Computed values

| formula | symmetry | system | method | remark | surface energy γ [J/m^2] |
|---|---|---|---|---|---|
| TiSn$_2$ | Fddd, no. 70 | (111) surface plane | r2SCAN | - | 0.98 |
| Ba17SrCr12S36 | C2 | (010) surface | r2SCAN | perhaps lowered by a distortion | 0.68 |
| Ba4Cu2Sc2O9 | Pmmm | (001) surface | r2SCAN | - | 0.84 |
| columbite-type magnesium metavanadate | - | (311) surface plane | r2SCAN | - | 0.83 |
| LaSnSe3 | P21/c | (012) surface | r2SCAN+rVV10 | - | 0.44 |
| LiGeSbTe3 | P1 | (210) surface | r2SCAN+rVV10 | - | 0.36 |
| Sc$_4$AgAlSi$_4$ | P4/m, no. 83 | (210) surface plane | r2SCAN | - | 1.53 |
| TiW$_3$B$_4$ | Pmm2, no. 25 | (013) surface plane | r2SCAN | - | 3.07 |